Simulation summary

At the ωB97M-V/SMD//B3LYP-D4 level, Si–O bond cleavage in SiF3-OSiH3 (a cluster model of SiO2) by aqueous NH2OH attacking through its O atom (3 further explicit waters, etchant at 1 mol/L, associative path) (remark: this method missed its lab check) shows an in vacuo electronic energy contribution to the free energy of activation at 25 °C of 63.6 kJ/mol, an implicit solvation term in ΔG‡ (25 °C) of -41.5 kJ/mol, a zero-point energy contribution to the Gibbs free energy of activation at 25 °C of 3.2 kJ/mol, a ΔH‡_thermal (25 °C, excl. ZPE) of -8.3 kJ/mol and a −TΔ‡S (25 °C) of 20.0 kJ/mol. At the LAK on r²SCAN geometries level, an O atom (bonded to 2 In and 2 Zn; 2.73 Å from the defect) at an O vacancy (charge +2; the missing O was bonded to 2 In and 2 Zn; nearest metals In at 2.3 Å, In at 2.5 Å, Zn at 2.5 Å, Zn at 2.7 Å and Zn at 2.8 Å) in amorphous In-Ga-Zn oxide (In:Ga:Zn = 5:1:3) (remark: such values missed their lab check; a learned potential made the glass; includes a lasting rearrangement of the glass) shows a ¹⁷O quadrupole coupling C_Q (eQV_zz/h) of -3.36 MHz. At the r²SCAN+rVV10 level, a neutral P atom on N's site in clean GaN(11-20) (1.14 nm² cell) (remark: this method missed its lab check) shows a ΔE_seg, 5th atomic layer → surface layer (< 0 if favourable) of -2.58 eV, a ΔE_seg, 5th → 2nd atomic layer (< 0 if favourable) of -0.41 eV, an energy change on moving the solute from the fifth to the third atomic layer (negative if favourable) of -0.24 eV and an E_seg(5→4) (negative = favourable) of -0.06 eV. According to HISS, a Mg–H defect pair (Mg_Al–H_i) in α-Al2O3 (net spin 2 μB at charge +2 and 1 μB at charge +1) (remark: it has rearranged away from the named sites; one charge is never the lowest (negative U)) has a total mass-weighted distortion ΔQ (+2/+1) of 1.69 amu^½ Å and a maximum displacement of any atom between the q = +2 and q = +1 geometries of 0.19 Å. According to HSE06, a B–Pt defect pair (B_Si–Pt_Si) in c-Si (in its lowest form at each charge) has a V_rel (q = 0) of -20.6 Å^3, a dE_f/dε for biaxial strain in the (001) plane, tension positive, q = 0 of 158 meV/%, a dE_f/dε for uniaxial stress ∥ [110] (ε > 0 in tension, q = 0, min. over orientations) of 46 meV/% and a strain derivative of the defect formation energy for uniaxial stress along [110] (tensile strain positive), charge state 0, maximum over defect orientations of 102 meV/%. At the transition-state theory with Eckart tunneling on r²SCAN-D4//ωB97X-D3(BJ) (ωB97X-V for some structures) level, the gas-phase formation of WH2Cl4 and BH2Cl from WHCl5 and BH3 via ligand exchange (remark: not checked against measurements; in ωB97M-V at 300 °C it's limited by collisions, so only an upper bound; overstated, as the saddle lies below the reactants; another path may be far faster) shows a log10 of the bimolecular rate constant in cm³/(molecule·s) at 100 °C (high-pressure limit) of -9.2, a log10 of the bimolecular rate constant in cm³/(molecule·s) at 200 °C (high-pressure limit) of -9.2, a log10 of the bimolecular rate constant in cm³/(molecule·s) at 300 °C (high-pressure limit) of -9.1 and a log10 of the bimolecular rate constant in cm³/(molecule·s) at 400 °C (high-pressure limit) of -9.2. At the ωB97M-V/SMD//B3LYP-D4 level, the reaction of F⁻ and NH4⁺ with GeH2(OH)-GeH3 in water breaking the Ge-Ge bond (cluster model of Ge) (3 further explicit waters, etchant at 1 mol/L, its parts already together, associative path) (remark: this method missed its lab check) shows a ΔGRC relative to isolated reactants (T = 25 °C) of 23.9 kJ/mol, a G(first intermediate, adduct) − G(separated reactants) at 25 °C of 33.3 kJ/mol, a G(TS2) − G(separated reactants) for the Ge–Ge bond-breaking step at 25 °C of 116.5 kJ/mol, a relative Gibbs energy ΔG of INT2 (bond cleaved, incoming group bound to the central atom, 25 °C, separated reactants as zero) of 109.8 kJ/mol, a Gibbs energy ΔG of transition state 3 (hydrogen transfer step) with respect to infinitely separated reactants at 25 °C of 125.6 kJ/mol and a free energy of the product complex with respect to the isolated reactants at 25 °C of 29.7 kJ/mol. According to PBE0-D3(BJ)//ωB97X-D3(BJ), the gas-phase protolysis MoO(CH3O)2Cl2 + CH3OH → MoO(CH3O)3Cl + HCl (remark: the same calculation in ωB97M-V missed its lab check on transition metals' reaction enthalpies) has a H(products) − H(reactants) at 298 K of 20.9 kJ/mol. At the HSE06+D3(BJ)//r²SCAN+rVV10 level, a 2-atom Pt cluster on β-Si3N4(10-10) with 4.5 NH2 and 4.5 NH per nm² (lowest form found, unreacted with the surface) (remark: the same calculation in r2SCAN+rVV10 missed its lab check; an atom lies within the surface; may include a change of the surface itself; a lower flat form between the capping groups may have been missed) shows an energy gain per atom on clustering of isolated adatoms (positive if clustering is favorable) of 0.31 eV and an energy to remove one atom from the cluster as an isolated adatom of 0.61 eV. At the RPBE//rev-vdW-DF2 level, surface decomposition of CH2CH(CH2)N* to CH2CHCH2* + N* on the Al termination of NiAl(100) shows an intrinsic activation energy of the surface step, from the adsorbed reactant of 1.10 eV. According to r²SCAN+rVV10, the reaction O-AlMe2* + iPrOH → O-AlMe(OiPr)* + CH4 (co-reactant's ligand exchange; following O-H* + AlMe3 → O-AlMe2* + CH4; the grafted Al is bonded to one O and one OH of the surface) on α-cristobalite SiO2(101) with 4.9 single silanols per nm² (1.63 nm² cell) (remark: charges from the smooth valence density) has a q_Bader(reacting Al) at the TS of 2.40 e and a q_Bader(reacting C) at the TS of -0.70 e. According to LAK with a full core hole on r²SCAN geometries, an O atom (neighbours Zn at 2.02 Å (which has 5 O), Zn at 2.06 Å (4 O), In at 2.38 Å (6 O), In at 2.41 Å (6 O), In at 2.42 Å (6 O)) in In-Zn-O in the amorphous phase (In:Zn at. ratio 1:2) (defect-free, quenched sample 4, 1 eV broadening, energy scale calibrated to ZnO's measured peak) (remark: such values missed their lab check; a learned potential made the glass) has a photon energy at which the O K-edge absorption cross section first reaches 0.25 Mb of 531.63 eV, a normalized first moment of the O K-edge XAS spectrum over 528–548 eV of 537.85 eV, an energy position of peak 1 of 2 in the O K-edge X-ray absorption near-edge structure of 533.8 eV and a position of the 2nd of 2 oxygen K-edge absorption peaks of 537.8 eV. At the r²SCAN level, a free-standing (10-10) nanofilm (thickness 1.78 nm) of Ta2N (space group P-3m1, #164) (20 atomic layers, both faces Ta-terminated and cut 0.89 Å above the next Ta layer, 300 K, current along [0001]) (remark: not checked against measurements; magnetic here, unlike the bulk, perhaps spuriously; functionals differ widely on its moments) shows a ballistic-limit G/W (chemical potential shift Δμ = -0.2 eV) of 14.4 G₀/nm, a ballistic-limit G/W (chemical potential shift Δμ = -0.1 eV) of 14.5 G₀/nm, a ballistic-limit G/W (chemical potential shift Δμ = +0.1 eV) of 13.9 G₀/nm and a ballistic-limit G/W (chemical potential shift Δμ = +0.2 eV) of 15.0 G₀/nm. According to r²SCAN+rVV10, the reaction Si-O + H2 → Si-H + H-O of one molecule with one Si-O bond in glassy ZrSiO4 (at one 1.59 Å bond picked for a low transition state, with the attacked Si bonded to 4 O, and the leaving O to 1 Si and 1 Zr at an angle of 126° to the bond, in the product) (remark: a learned potential made the glass; other bonds change too; the attacked bond doesn't fully break) has an attacked-Si Bader charge of 3.19 e, a Bader effective charge of the departing O atom of -1.46 e, a Bader effective charge of the attacking H atom from the molecule of -0.64 e and a q_Bader(transferred H) of 0.68 e. According to r²SCAN, ZnO (P63mc) with Re on 2.78% of the Zn sites (1.2×10²¹ cm⁻³) (periodic array of neutral dopants, at the undoped r2SCAN lattice, site symmetry 1) (remark: not checked against measurements; another form is close in energy, and other methods may prefer it) has a mean linear eigenstrain of the cell of 0.225 %, a fractional change in the c lattice constant if the supercell were relaxed of 0.232 %, an in-plane lattice strain (⊥ c) on relaxing the cell of 0.222 %, a dopant lattice expansion coefficient β = (Δa/a)/N of 1.92 Å^3 and a calculated bandgap variation arising from impurity-induced lattice strain alone of -0.010 eV. According to DD-r²SCAN, a Ge–Ge defect pair (Ge_La–Ge_La) in hexagonal La2O3 (space group P-3m1, #164) (in its lowest form at each charge) (remark: not checked against measurements) has a trace of the relaxation volume tensor for q = -2, EF at the VBM of 10.4 Å^3, a relaxation volume for q = -2, EF at the CBM of 9.4 Å^3, a dE_f/dε_∥ ((001) biaxial strain, tension positive, charge state -2, EF = E_VBM) of -56 meV/%, a dE_f/dε for uniaxial stress ∥ [100] (ε > 0 in tension, q = -2, EF = E_VBM, min. over orientations) of -68 meV/% and a max. dE_f/dε over orientations (uniaxial stress ∥ [100], tensile ε > 0, q = -2, EF = E_VBM) of 42 meV/%. According to HSE06, Nb on Hf's site next to S on O's site in monoclinic HfO2 (space group P21/c) (in its lowest form at each charge) (remark: not checked against measurements) has a minimum eigenvalue of the elastic dipole tensor P(q = +1), electron chemical potential at the VBM (positive for a defect that expands the host) of -5.9 eV, an intermediate principal double-force moment of the defect (elastic dipole, positive = expansive), charge +1, Fermi level at the top of the valence band of 1.8 eV and a largest principal value of the elastic dipole tensor in charge state +1 with the Fermi level at the VBM (positive for lattice expansion) of 17.1 eV. At the optB86b-vdW on r²SCAN geometries level, Mo diffusion via vacancies in NbAl3 (space group I4/mmm, #139) (starting from Mo on Al's site and a vacancy of Al, whose lowest pair has Mo moved to Nb's site) (remark: not checked against measurements; the host rearranges differently round the pair and the lone vacancy) shows a solute–vacancy binding enthalpy at 0 K (positive when the pair is bound) of 0.94 eV. According to r²SCAN+rVV10, the etch step *ZnF + HF(g) → *ZnF-F + H (on 1 O), where F is shared with Zn and Zn (HF splitting its H-F bond) on fluorinated wurtzite ZnO(0001), with 5.6 bridging F per nm² (at a site with one Zn that starts bonded to O at 1.93, O at 1.93, O at 1.94 and F at 2.07 Å, 1.08 nm² cell) (remark: the polar slab has an unscreened field) has a zero-point energy correction to the barrier relative to the adsorbed reactant of -0.06 eV, a zero-point correction to the barrier measured from the separated reactants of -0.01 eV, a zero-point energy term in the adsorption energy of the pre-reaction complex of 0.05 eV and a ZPE(product) − ZPE(separated reactants) of 0.09 eV. According to CCSD(T)//ωB97X-D3(BJ), the gas-phase formation of InH3 and BH2Cl from InH2Cl and BH3 via ligand exchange (remark: not checked against measurements) has a H(products) − H(reactants) at 298 K of 29.3 kJ/mol. According to HSE06 on r²SCAN+rVV10 geometries, Li/Hf co-doped zinc-blende AlN (8.33% Li and 16.7% Hf, as fractions of cation sites) (stress-free, one quasi-random Al36Hf8Li4N48 cell) (remark: not checked against measurements) has an energy relative to the wurtzite-type (B4) structure of 132.2 meV per formula unit. At the GGA-PBEsol level, a random distribution of F on the Ir sublattice of Ir (space group Fm-3m, #225) (5.8 per 100 lattice sites) (remark: many defects may have changed form on relaxing) shows a calculated density of 21.6 g/cm³ and a ΔV/V0 vs. the defect-free crystal with equal site count (uncertainty ≥ 0.5 percentage points) of -0.5 %. At the HSE06 level, a Hf–N defect pair (Hf_Al–N_i) in w-AlN (charge +1, spin 1/2, about C1 symmetry, nucleus: N with 1 N at 1.34 Å, 2 Al at 1.86 to 1.93 Å and 1 Hf at 2.14 Å, part of the defect, 1.34 Å from the atom with the most spin) shows a site-projected net spin of p character (PAW sphere) of 0.190 electrons. According to GGA-PBEsol, an anatase-based superlattice with TiO2 and GeO2 layers parallel to the (100) plane (3 and 1 cation planes in turn, stress-free, space group Pmma, the ideal anatase cell's axes, single domain at 0 K and fixed strain) (remark: the same calculation in r2SCAN+rVV10 missed its lab check) has a ⟨εs⟩ of 32.9, an out-of-plane εs of 34.3, an a-axis static dielectric constant of 34.3, a b-axis static dielectric constant of 42.6 and a static relative permittivity along the c axis of 21.7. According to HSE06 on r²SCAN geometries, a Ga atom (neighbours O at 1.86, 1.89, 2.02 and 2.21 Å; H at 1.59 Å; nearest metal Ga at 2.84 Å; 1.59 Å from the defect) at an O vacancy holding two H (charge 0; as two H on metals; the missing O was bonded to 2 Ga and 1 Zn; nearest metals Ga at 1.8 Å, Ga at 2.1 Å, Zn at 2.1 Å, Ga at 3.5 Å and Zn at 3.7 Å) in Ga-Zn-O in the amorphous phase (Ga:Zn at. ratio 1:1) (remark: such values missed their lab check; a learned potential made the glass; the sign means little, as η is near 1) has a ⁷¹Ga quadrupolar coupling constant C_Q of 24.5 MHz and an electric-field-gradient (EFG) asymmetry η of 0.90. At the B3LYP-D4/C-PCM level, the aqueous cleavage of the Sn-O bond of Sn(OH)3-OIn(OH)2(H2O) (a cluster model of an oxide of In, Ga, Zn or Sn, such as IGZO or ITO) by water (3 further explicit waters, in pure water, hydrolysis) (remark: this method missed its lab check; the metal has fewer neighbors than in many solids, so may react far more easily than its film; the metal may hold too few waters; ωB97M-V's barriers on metals are below measured ones; forms with a further bridge, which can be much lower, were left out) shows a Gibbs free energy at 25 °C of the upper point relative to the lower point (points taken from the ωB97M-V barrier) of 49.8 kJ/mol. At the r²SCAN level, a Si dangling bond with three Si back-bonds near the SiO2/Si0.75Ge0.25(001) interface, the Si0.75Ge0.25 strained to Si (0.8 Å into the Si0.75Ge0.25 from interface 2, total charge 0, reaction: Si-H + NH3 → Si-NH2 + H2) (remark: one path at one site in one model; not checked against measurements) shows a reactant-state energy measured from the neutral passivated site and a gas-phase NH3 molecule at infinite separation of 0.56 eV, an ETS − [E(neutral passivated site) + E(NH3, gas)] of 1.59 eV and a FS energy vs. lone neutral passivated center and NH3(g) of 0.64 eV. At the RPBE//rev-vdW-DF2 level, the reaction Cu(CH3N(CH3)CH2C(CH3)O)* → Cu* + CH3N(CH3)CH2C(CH3)O* on Al/Cu-terminated η2-CuAl(001) (axes b < c < a) (remark: this method puts whole depositions too far uphill) shows a reaction energy with each species adsorbed separately of -0.02 eV. At the r²SCAN with HSE06 band edges level, a Co-for-Si substitution (Co_Si) in Si2CN4 (space group Aea2, #41) (remark: such peaks were too low in GaN; this method missed its lab check on levels) shows a PL peak position for radiative hole capture by the -2 charge state of 2.67 eV. At the r²SCAN level, a Ga-for-Al substitution (Ga_Al) in Ru2Al3 (space group I4/mmm, #139) (the lowest of the inequivalent sites) shows a net Bader charge of gallium of 0.03 e, a local magnetic moment on Ga of 0 μB, a V_rel of 0.2 Å^3, a d_min(Ga-Ru) of 2.53 Å and a d_min(Ga-Al) of 2.67 Å. According to ωB97M-V//ωB97X-D3(BJ), the gas-phase dissociative ionization e⁻ + BBr3(NHMe2) → BBr2(NHMe2)⁺ + Br + 2 e⁻ (remark: not checked against measurements) has a thermodynamic energy threshold E_thr at 0 K of 9.38 eV. According to GGA-PBEsol, Mo substituting for Cu at the (211) twin boundary in θ-CuAl2 (1.36 solute atoms per nm²) (remark: not checked against measurements; may include another fault beside the boundary) has an energy of segregation from the same kind of site in bulk CuAl2 to the most stable site (negative if bound) of -0.65 eV.